formula & space group & case & theory & result \\
\hline
CsCl-type magnesium oxide & - & at 8 GPa & DFT-PBEsol & effective mass of electrons 0.30 m0 \\
Hg8Ge & I4/mmm & on the lattice of Au8Ge & DFT-PBEsol & bulk modulus 225 GPa \\
SrP & No. 194 & initialized in the NiAs-type phase & DFT-r2SCAN & computed VBM–CBM gap 0.00 eV \\
Cr2NiPt5 & No. 139 & - & DFT-PBEsol & volume 13.9 Å3/atom \\